r2SCAN+U run on BaMn₂Ti₂O₇ [Imm2] finished: formation energy = -2.89 eV per atom
r2SCAN+rVV10 shifted to the HSE06 gap run on RbHoSnTe₃ [P2₁/m] finished: refractive index at 589 nm (along b) = 3.48, refractive index at 589 nm (at 16° from c) = 2.94, refractive index at 589 nm (at 35° from a) = 3.20
r2SCAN+rVV10 run on Zr3Te2 [I4/mmm] finished: reflectance (450 nm) = 43 %, reflectance (550 nm) = 40 %, reflectance (633 nm) = 36 %, reflectance (650 nm) = 35 %
DFT (r2SCAN) run on La₄AuAl₃ [P4/mmm] finished: mean Bader basin volume (La) = 24.8 Å³, mean Bader basin volume (Au) = 30.5 Å³, mean Bader basin volume (Al) = 29.9 Å³
r2SCAN+rVV10 run on Pb₂US₄Br [C2/m] finished: energy above hull = 15 meV/atom, cohesive energy = 4.38 eV/atom, density = 6.79 g/cm³, formation energy with spin-orbit coupling = -1.073 eV/atom
r2SCAN+rVV10 run on C₄₄H₂₆ [P-1] finished: formation energy = 0.02 eV per atom
r2SCAN+rVV10 run on Cs₅ScO₄ [Pmmn] finished: electron density of states mass = 0.65 m_e, effective density of conduction states at 300 K = 1.3e+19 per cm³, distance to the next conduction band = 0.55 eV, hole mass = 3.4 m_e, hole density of states mass = 3.7 m_e, effective density of valence states at 300 K = 1.8e+20 per cm³
DFT (r2SCAN) run on Ru₅GaGe₄ [P4/mmm] finished: bulk modulus = 232 GPa
r2SCAN + SOC run on RaSrTe2 [R-3m] finished: valence split off energy = 0.88 eV, valence spin splitting = 0.00 meV, valence spin splitting coefficient α = 0.00 eV Å, conduction spin splitting = 0.00 meV, conduction spin splitting coefficient α = 0.00 eV Å
DFT (r2SCAN) run on Ta₂V₁₁ [R-3m] finished: states at the Fermi level = 0.85 per eV per atom
DFT (r2SCAN) run on VMnCo₂ [P4/mmm] finished: mean Bader charge (V) = 0.89 e, mean Bader charge (Mn) = 0.11 e, mean Bader charge (Co) = -0.50 e
DFT (r2SCAN) run on La₄Al [I4/m] finished: elastic constant (C16) = -2.7 GPa
r2SCAN+rVV10 shifted to the HSE06 gap run on Tm₂Te₅O₁₃ [P-1] (remark: 4f levels left out) finished: onset of direct absorption at 1 per μm = 4.30 eV, calculated onset above band gap = 0.14 eV, onset of direct absorption at 10 per μm = 4.48 eV, direct absorption at 589 nm = 0.00 per μm, efficiency of an ideal solar cell 0.5 μm thick by direct absorption = 0.0 %
DFT (r2SCAN) run on rubidium tetraperoxoniobate (Rb₃Nb(O₂)₄) [I-42m] finished: mean Bader basin volume (Rb) = 25.2 Å³, mean Bader basin volume (Nb) = 8.9 Å³, mean Bader basin volume (O) = 14.5 Å³
r2SCAN shifted to the HSE06 gap run on K2Sr2PuO6 [C2/m] finished: calculated onset above band gap = 0.04 eV, onset of direct absorption at 10 per μm = 4.18 eV, direct absorption at 589 nm = 0.00 per μm, efficiency of an ideal solar cell 0.5 μm thick by direct absorption = 3.2 %
DFT (r2SCAN) run on GaPaMoO₆ [P4₂nm] finished: distance to the next valence band = 0.31 eV
r2SCAN+rVV10 run on RbUZrTe₅ [Pmma] finished: sizes of spin moments (with spin-orbit coupling, U) = 2.08 μB
DFT (r2SCAN) run on Ag4Zn5Al2 [P2/m] finished: field gradient Vzz (Al) = -0.73 ×10²¹ V/m², field gradient's asymmetry (Al) = 0.32, quadrupole coupling size (Al) = 2.60 MHz, highest NQR line (Al) = 0.766 MHz
DFT (r2SCAN) run on Ti₂Au₂In [P4/mbm] finished: electrons per atom (filled shells, In 5p) = 2.6, band centre from the Fermi level (filled shells, In 5p) = -3.41 eV
r2SCAN+rVV10 run on orthorhombic CsPbCl3 [Pnma] finished: calculated least direct gap = 2.73 eV, calculated band gap with spin-orbit coupling = 1.59 eV
DFT (r2SCAN) run on La₅Ag₃ [P4/mmm] finished: shear modulus = 19.8 GPa, Young's modulus = 50.6 GPa, Poisson ratio = 0.28, density = 6.90 g/cm³, hydrostatic bulk modulus = 38.3 GPa, universal anisotropy index = 0.24
DFT (r2SCAN) run on TmMn6Sn6 [P6/mmm] finished: states at the Fermi level per eV per atom of its element (Tm 5d) = 0.53, states at the Fermi level per eV per atom of its element (Mn 3d) = 0.66, states at the Fermi level per eV per atom of its element (Sn 5s) = 0.024, states at the Fermi level per eV per atom of its element (Sn 5p) = 0.25
DFT (r2SCAN) run on strontium zinc oxide (SrZnO₂) [I-42d] finished: mean electron effective mass = 0.36 electron masses
r2SCAN+U run on Cd₂PtPuO₆ [C2/m] finished: states at the Fermi level = 0.23 per eV per atom